Simulation summary

With DD-RSH-CAM, we obtain for the point defect $\mathrm{Re_{C}}$ in 4H-carborundum (on the 2a site with 4 Si neighbours at a mean 1.89 Å) (remark: a further charge may be stable) a highest stable charge of 3 e and a lowest stable charge of -1 e.
With hybrid DFT (HSE06), we obtain for the point defect $\mathrm{B_{Se}}$ in 2H-molybdenum(IV) selenide a highest stable charge of 0.00 e and a lowest stable charge of -1 e.
With hybrid DFT (HSE06), we obtain for the point defect $\mathrm{Mo_{In}}$ in zinc blende indium monophosphide (space group F$\bar{4}$3m, no. 216) a highest stable charge of 1 e and a lowest stable charge of 0.00 e.
Calculations on the point defect $\mathrm{N_{O}}$ in α-tin(II) oxide (space group P4/nmm, no. 129) with r2SCAN+rVV10 with HSE06 band edges (remark: this method missed its lab check) yield a highest stable charge of 0.00 e and a lowest stable charge of -1 e.
Calculations on the point defect $\mathrm{Ga_{Ti}}$ in rhombohedral barium metatitanate with hybrid DFT (HSE06) (remark: not checked against measurements) yield a highest stable charge of 1 e and a lowest stable charge of -1 e.
Calculations on the point defect $\mathrm{Cr_{i}}$ in monoclinic zirconium(IV) oxide (space group P2$_{1}$/c, no. 14) with r2SCAN with HSE06 band edges (remark: a lower state may be missing; the carriers may be the host's own; a charge may not be stable) yield a highest stable charge of 5 e.
Calculations on the point defect $\mathrm{C_{i}}$ in wurtzite zinc monoxide (space group P6$_{3}$mc, no. 186) with r2SCAN with HSE06 band edges (remark: a lower state may be missing; a further charge may be stable) yield a highest stable charge of 4 e and a lowest stable charge of 0.00 e.
With DD-RSH-CAM, we obtain for Ta on Ga's site in zinc-blende GaP (space group F-43m) a highest stable charge of 2 e and a lowest stable charge of -1 e.
With r2SCAN with HSE06 band edges, we obtain for the point defect $\mathrm{Be_{Al}}$ in magnesium aluminium oxide spinel (space group Fd$\bar{3}$m, no. 227) (remark: a further charge may be stable; this method missed its lab check) a highest stable charge of 0.00 e and a lowest stable charge of -1 e.
Calculations on the point defect $\mathrm{Al_{W}}$ in 2H-tungsten(IV) sulfide with r2SCAN+rVV10 with HSE06 band edges (remark: a lower state may be missing; this method missed its lab check) yield a highest stable charge of 0.00 e.
With DD-RSH-CAM, we obtain for interstitial Na in beta-Ga2O3 (space group C2/m) (remark: a lower state may be missing; this method missed its lab check) a highest stable charge of 1 e and a lowest stable charge of 0.00 e.
Calculations on Bi substituting for Al in zinc-blende aluminium arsenide with DD-RSH-CAM yield a highest stable charge of 2 e and a lowest stable charge of 0.00 e.
Calculations on the point defect $\mathrm{Ru_{Be}}$ in bromellite (beryllium monoxide) with r2SCAN with HSE06 band edges (remark: a further charge may be stable; the carriers may be the host's own; a charge may not be stable) yield a highest stable charge of 3 e.
Calculations on the point defect $\mathrm{Zr_{Ga}}$ in CuAu-I AlGaAs$_{2}$ (an ordered alloy) with r2SCAN with HSE06 band edges (remark: this method missed its lab check) yield a highest stable charge of 1 e and a lowest stable charge of 0.00 e.
With hybrid DFT (HSE06), we obtain for interstitial Li in wurtzite GaN (space group P63mc) (remark: a lower state may be missing; this method missed its lab check) a highest stable charge of 1 e and a lowest stable charge of 0.00 e.
With r2SCAN+rVV10 with HSE06 band edges, we obtain for the point defect $\mathrm{Na_{i}}$ in molybdenite (moly disulfide) (space group P6$_{3}$/mmc, no. 194) (remark: a lower state may be missing) a highest stable charge of 1 e and a lowest stable charge of 0.00 e.
With r2SCAN with HSE06 band edges, we obtain for the point defect $\mathrm{Gd_{Si}}$ in orthorhombic disilicon dinitride oxide (space group Cmc2$_{1}$, no. 36) (remark: this method missed its lab check) a highest stable charge of 3 e and a lowest stable charge of -1 e.
Calculations on the point defect $\mathrm{Na_{i}}$ in rutile titanium(IV) oxide with DD-RSH-CAM (remark: a lower state may be missing; a further charge may be stable; this method missed its lab check) yield a highest stable charge of 1 e and a lowest stable charge of 0.00 e.
Calculations on N-for-Si substitution in a freestanding monolayer of MoSi$_{2}$N$_{4}$ with dielectric-dependent range-separated hybrid r2SCAN yield a highest stable charge of 0.00 e and a lowest stable charge of -2 e.
With hybrid DFT (HSE06), we obtain for B adatom on free-standing monolayer 2H-WSe$_{2}$ (remark: a further charge may be stable; a charge is only barely stable) a highest stable charge of 1 e and a lowest stable charge of -1 e.
Calculations on the point defect $\mathrm{Si_{O}}$ in ferroelectric lithium metaniobate (space group R3c, no. 161) with r2SCAN with HSE06 band edges (remark: a further charge may be stable) yield a highest stable charge of 6 e and a lowest stable charge of 0.00 e.
With hybrid DFT (HSE06), we obtain for the point defect $\mathrm{Ta_{Ge}}$ in alpha-germanium(II) selenide (remark: a charge may not be stable; a further charge may be stable) a highest stable charge of 3 e and a lowest stable charge of -2 e.
Calculations on Sr on Si's site in diamond cubic Si (space group Fd-3m) with r2SCAN with HSE06 band edges (remark: a charge may not be stable) yield a highest stable charge of 2 e.
Calculations on the point defect $\mathrm{H_{i}}$ in diamond-cubic germanium (space group Fd$\bar{3}$m, no. 227) with r2SCAN with HSE06 band edges (remark: this method missed its lab check) yield a highest stable charge of 1 e and a lowest stable charge of -1 e.
With hybrid DFT (HSE06), we obtain for the point defect $\mathrm{Ag_{Si}}$ in zinc blende GeSi (space group F$\bar{4}$3m, no. 216) a highest stable charge of 1 e.
With DD-RSH-CAM, we obtain for O on As's site in In3AlAs4 (space group P-43m) (an ordered alloy) (remark: a further charge may be stable; this method missed its lab check) a highest stable charge of 1 e and a lowest stable charge of -1 e.
Calculations on the point defect $\mathrm{Mg_{In}}$ in rhombohedral IGZO (space group R3m, no. 160) with DD-RSH-CAM (remark: the carriers may be the host's own; a charge may not be stable; this method missed its lab check) yield a highest stable charge of 1 e.
Calculations on the point defect $\mathrm{C_{Cd}}$ in cubic cadmium monosulfide (space group F$\bar{4}$3m, no. 216) with r2SCAN with HSE06 band edges yield a highest stable charge of 2 e and a lowest stable charge of 0.00 e.
Calculations on the point defect $\mathrm{C_{O}}$ in ferroelectric lithium metatantalate with DD-RSH-CAM (remark: a further charge may be stable) yield a highest stable charge of 4 e and a lowest stable charge of -2 e.
With hybrid DFT (HSE06), we obtain for the point defect $\mathrm{Ta_{i}}$ in c-boron nitride (remark: a lower state may be missing; the guest may have taken a host atom's site; a further charge may be stable; this method missed its lab check) a highest stable charge of 5 e.
Calculations on the point defect $\mathrm{S_{F}}$ in trigonal yttrium oxide fluoride with r2SCAN with HSE06 band edges (remark: a further charge may be stable; this method missed its lab check) yield a highest stable charge of 5 e and a lowest stable charge of -1 e.
With r2SCAN with HSE06 band edges, we obtain for Ta on Dy's site in Dy2O3 (space group Ia-3) (on the 24d site with 6 O neighbours at a mean 2.28 Å) a highest stable charge of 2 e and a lowest stable charge of -1 e.